Computed values

monoclinic zirconia (P21/c), V_Zr–V_O center, charge -3, spin 1/2, on the O site with 3 Zr at a mean 2.09 Å, about C1 symmetry, nucleus: Zr with 6 O at 2.04 to 2.26 Å, with the most spin by HSE (remark: hardly checked against measurements for such a metal; much of the isotropic part may be the PAW potential's error; the isotropic part is numerically unsure by about 3 MHz; the orbital term is left out, and may be large; the isotropic part lacks core polarization) -> ⁹¹Zr Fermi contact term A_iso -99.2 MHz